Calculated properties

monoclinic YBS3 [C2/m], +1.5% biaxial strain in the (001) plane / PET-OMAD-S (machine-learned potential) / atomic volume 17.8 Å³/atom
tetragonal TiTa2Si2 [P4/mbm] / SOGGA11 / atomic volume 16.0 Å³/atom
Cs2TlGaCl6 [Fm-3m] / r²SCAN / atomic volume 31.5 Å³/atom
tetragonal Au2CuVTe4 [P-42m] / GGA-PBEsol (remark: doubtful: two programs disagree under PBEsol) / atomic volume 27.5 Å³/atom
hexagonal Sc2GeN [P6_3/mmc] / HSE / atomic volume 15.2 Å³/atom
trigonal Zr3SSe5 [P3m1], -1% biaxial strain in the (0001) plane / rVV10 / atomic volume 25.2 Å³/atom
trigonal LiTlZrF6 [P312], +1.5% biaxial strain in the (0001) plane / AM05 / atomic volume 17.8 Å³/atom
trigonal MgLaAg2Cu2 [P-3m1] / GGA-PBEsol / atomic volume 19.2 Å³/atom